{"formula": "YP5", "sg": "P2_1/m", "case": "+1% uniaxial deformation along [100]", "xc": "HSE06", "maximum distance from P to its first-shell neighbors [Å]": 2.198, "mean lateral strain ε_lat [%]": -0.164}
{"formula": "TaP", "sg": "Cmcm", "xc": "r2SCAN", "maximum distance from P to its first-shell neighbors [Å]": 2.811}
{"formula": "In3PAs2", "sg": "Imm2", "xc": "r2SCAN", "maximum distance from P to its first-shell neighbors [Å]": 2.577}
{"formula": "NbP2", "sg": "C2/m", "case": "+1% biaxial strain in the (001) plane", "xc": "r2SCAN", "maximum distance from P to its first-shell neighbors [Å]": 2.938, "strain perpendicular to the (001) plane [%]": -0.711}
{"formula": "Ba2Ge2AsP3", "sg": "C2", "case": "+1.6% uniaxial deformation along [001]", "xc": "HSE06", "maximum distance from P to its first-shell neighbors [Å]": 2.337, "mean lateral strain ε_lat [%]": -0.493}
{"formula": "Ba2InP2", "sg": "Cmc2_1", "case": "+1.5% (001) biaxial strain", "xc": "r2SCAN", "maximum distance from P to its first-shell neighbors [Å]": 2.685, "strain perpendicular to the (001) plane [%]": -1.378}
{"formula": "MoP2", "sg": "Cmc2_1", "case": "+0.75% uniaxial deformation along [100]", "xc": "r2SCAN", "maximum distance from P to its first-shell neighbors [Å]": 2.159, "mean lateral strain ε_lat [%]": -0.162}
{"formula": "PF3", "sg": "Ama2", "case": "at 2 GPa", "xc": "HSE06+D3", "maximum distance from P to its first-shell neighbors [Å]": 1.580, "relative volume variation [%]": -16.78}
{"formula": "MnP-type RuP", "xc": "r2SCAN", "maximum distance from P to its first-shell neighbors [Å]": 2.749}
{"formula": "MoPO5", "sg": "C2/c", "xc": "r2SCAN", "maximum distance from P to its first-shell neighbors [Å]": 1.535}
{"formula": "Sc6AsP2Sb3", "sg": "C2/m", "case": "-1% (010) biaxial strain", "xc": "r2SCAN", "maximum distance from P to its first-shell neighbors [Å]": 2.696, "strain perpendicular to the (010) plane [%]": 0.776}
{"formula": "C10H10F6IN2P", "sg": "C2/m", "case": "-1% (100) biaxial strain", "xc": "r²SCAN+D3(BJ)", "maximum distance from P to its first-shell neighbors [Å]": 1.619}
{"formula": "Mg3P2O8", "sg": "Cmce", "case": "+2% (001) biaxial strain", "xc": "r2SCAN", "maximum distance from P to its first-shell neighbors [Å]": 1.587, "strain perpendicular to the (001) plane [%]": -1.307}
{"formula": "BaHfAsPO8", "sg": "Cm", "case": "+1.6% (100) biaxial strain", "xc": "HSE06", "maximum distance from P to its first-shell neighbors [Å]": 1.552, "strain perpendicular to the (100) plane [%]": -1.200}
{"formula": "In3Ga4P6As", "sg": "Cm", "case": "-2.25% (100) biaxial strain", "xc": "r2SCAN", "maximum distance from P to its first-shell neighbors [Å]": 2.536, "strain perpendicular to the (100) plane [%]": 1.470}
{"formula": "In3AlP2Sb2", "sg": "Amm2", "case": "-2% uniaxial strain along [100]", "xc": "r2SCAN", "maximum distance from P to its first-shell neighbors [Å]": 2.607, "mean lateral strain ε_lat [%]": 0.526}
{"formula": "C4H8N3O4P", "sg": "P1", "case": "at 3 GPa", "xc": "HSE06+D3", "maximum distance from P to its first-shell neighbors [Å]": 1.560, "relative volume variation [%]": -12.20}
{"formula": "LiMoPO", "sg": "Pmma", "case": "-1.2% (100) biaxial strain", "xc": "r2SCAN", "maximum distance from P to its first-shell neighbors [Å]": 2.505, "strain perpendicular to the (100) plane [%]": 0.633}
{"formula": "BaP2O4H4", "sg": "Ccce", "case": "-1% uniaxial deformation along [001]", "xc": "r²SCAN+D3(BJ)", "maximum distance from P to its first-shell neighbors [Å]": 1.512}
{"formula": "Ga2Al6N6AsP", "sg": "Cm", "case": "+3% uniaxial deformation along [100]", "xc": "r2SCAN", "maximum distance from P to its first-shell neighbors [Å]": 2.308, "mean lateral strain ε_lat [%]": -0.579}
{"formula": "Ga3AlP2As2", "sg": "Fmm2", "xc": "HSE06", "maximum distance from P to its first-shell neighbors [Å]": 2.385}
{"formula": "InGa4AlP6", "sg": "Pmm2", "case": "+2% uniaxial deformation along [001]", "xc": "HSE06", "maximum distance from P to its first-shell neighbors [Å]": 2.525, "mean lateral strain ε_lat [%]": -0.594}
{"formula": "Ga6PAs5", "sg": "Cm", "case": "-3% (010) biaxial strain", "xc": "r2SCAN", "maximum distance from P to its first-shell neighbors [Å]": 2.359, "strain perpendicular to the (010) plane [%]": 1.814}
{"formula": "ScPS4", "sg": "P-1", "case": "-0.75% (001) biaxial strain", "xc": "r²SCAN+D3(BJ)", "maximum distance from P to its first-shell neighbors [Å]": 2.051, "strain perpendicular to the (001) plane [%]": 0.538}